First-principles data

formula, symmetry, case, method, remark, result, experiment
Cu2HfP2, No. 164, "substitutional tantalum impurity at the hafnium site, substituted fraction x = 1/6", r2SCAN+D3(BJ), -, density of electronic states g(E) within roughly 0.4 eV on either side of the Fermi level 0.200 states/eV per atom, -
BaIrSbO6, No. 149, "(11-20) surface plane, 10.6 Å thin film", r²SCAN, -, computed electronic band gap 0.34 eV, -
Ca3MnGa3Ge2, -, "film with its surfaces parallel to the (10-10) planes, slab thickness of about 12 Å, indexed in the ordered cell, Ca atoms nearest the surface replaced with Mg", GGA-PBEsol, -, net spin moment 0.35 μB/atom, -
BaCa2La3Ge3Sn3, No. 5, -, AM05, doubtful: it includes the strain energy of another functional's geometry, mixing energy relative to CaLaGeSn and BaLaGeSn in the Amm2 structure 12.31 meV/atom, -
Hf4NbN5, No. 87, -, r²SCAN, -, cell parameter a 7.128 Å; unit-cell parameter c 4.506 Å; ρ 12.72 g cm⁻³; mean nearest-neighbour distance 2.221 Å; shortest interatomic distance d_min 2.212 Å, -
CdSn2S3, No. 44, "neutral missing cadmium atom, relative to the pure elements, supercell of 30 atoms", r2SCAN+rVV10, -, formation energy 1.90 eV, -
AlGaIn6N6As2, No. 8, -, vdW-DF-cx, doubtful: it includes the strain energy of another functional's geometry, E_form -0.20 eV per atom, -
Mg2Cd2S3Se, Cm, "neutral Mg vacancy (next to 4 S), 32-atom cell", r2SCAN+rVV10, -, total spin magnetic moment of the cell 1.94 Bohr magnetons; maximum local spin moment 0.354 Bohr magnetons, -
CdHg4As2I4, No. 4, "neutral arsenic on the mercury site (site 3 of 4), relative to the pure elements, supercell of 44 atoms", GGA-PBEsol, -, formation energy 1.48 eV, -
rutile TiO2, No. 136, -, HISS, -, computed maximum bandgap in the neighbourhood of the Fermi energy 4.100 eV; computed electronic gap between occupied and empty levels 4.100 eV, "band gap 3.05 eV (rutile, approximate)"
Fr2Ni3S4, No. 69, "(110) surface plane, 10.1 Å thin film", HISS, -, electron affinity (EA) 2.98 eV, -
IrRh3, No. 139, "(100) surface plane, 3.8 Å thin film", MS-B86bl, doubtful: it includes the strain energy of another functional's geometry, specific surface energy 2.74 J/m², -